crystal, symmetry, system, functional, remark, result
zircon-type HfSiO4, -, "Ti_Hf–Si_Hf center, charge -1, spin 1/2, about Cs symmetry, nucleus: Hf with 8 O at 2.13 to 2.33 Å, 3.47 Å from the atom with the most spin", r2SCAN on HSE06 geometries, -, Voronoi spin population of the atom 0.004 electrons
amorphous Hf2Si2O5N2, -, "one He atom, at one cell's lowest site, centred 2.6 Å from the nearest atom of the undisturbed glass, closest contact He to O 2.64 Å", rev-vdW-DF2 on r2SCAN+rVV10 geometries, not checked against measurements; a learned potential made the glass, "incorporation energy E_inc (free-gas reference, negative means bound) 0.04 eV"
O-site F in amorphous In-Ga mixed oxide ([In]:[Ga] = 1:5), -, "O site originally coordinated by three Ga atoms at 1.84, 1.90 and 1.98 Å", HSE06 (relaxed in HSE06), a learned potential made the glass; not checked against measurements; one site in one model, "ΔE_rxn of O vacancy filling (½F2 reference, charge +2 → +1, EF = EC, negative when favored) -3.68 eV"
SiO2 on 4H-SiC(0001) and (000-1) (model 4), -, added F atom (bonded to 1 Si at 1.78 Å; 0.6 Å into the amorphous SiO2 from the interface at the Si face (0001) of 4H-SiC) at a regular C-C bond with added 2 F (charge -2; 0.2 Å into the amorphous SiO2 from the interface at the Si face (0001) of 4H-SiC) in a stack, PBEsol ΔSCF on HSE06 geometries, atoms' shifts narrowly missed their lab check; one small model of the interface; the passivant doesn't stay bonded at the defect, "F 1s XPS peak position in binding energy (4H-SiC VBM at zero, calibrated to one measured peak) 682.66 eV"
interstitial H near the HfO2/Si(001) interface, -, "0.2 Å into the Si from interface 1, the upper (001) face of Si against HfO2, bonded to 1 O at charge +1, bonded to 2 Hf at charge -1", HISS, one site in one model; one charge is only metastable; its rebonding leaves an atom further out short of a bond; its depth differs with its charge; the same calculation in HSE06 missed its lab check, Fermi energy relative to the Si VBM at which charge states +1 and 0 are equally stable 2.97 eV
YAG (Y3Al5O12), Ia-3d, interstitial K, DD-RSH-CAM, a lower state may be missing; the carriers may be the host's own; this method missed its lab check on levels, ZPL energy for hole capture by the 0 charge state 7.61 eV; relaxation energy for hole capture in charge state 0 1.20 eV; avg. phonon energy (h⁺ capture at q = 0) 61 meV; lower bound to the Huang-Rhys S factor for hole capture at a centre in charge state 0 19.6; classical hole capture barrier from the configuration coordinate diagram (initial charge 0) 8.57 eV; emission peak energy for radiative hole capture in charge state 0 6.41 eV
elementary step Rh(acac)3* → Rh(acac)2* + acac* on Rh(211) with 5.6 NH nm⁻² preadsorbed, -, "1.78 nm² cell, acac: acetylacetonate", RPBE//rev-vdW-DF2, "DFT didn't follow the whole path; the reactant is unbound in this method, so this means little", barrier height from the adsorbed reactant to the transition state 2.68 eV
HCOOH adsorbed on the clean Cu(100) surface, -, "coverage 0.99 × 10¹⁴ cm⁻², molecular state", r2SCAN+rVV10, -, shortest bond from adsorbate O to surface Cu 2.08 angstrom; largest change in C–O bond distance upon adsorption -0.035 angstrom; largest change in O–H bond distance upon adsorption 0.026 angstrom; largest change in C–H bond distance upon adsorption -0.003 angstrom